Simulation summary

SrSnS3 (space group Pnma)
functional: PET-OMAD-S+D3(BJ) (machine-learned potential)
volume: 21.2 Å³ per atom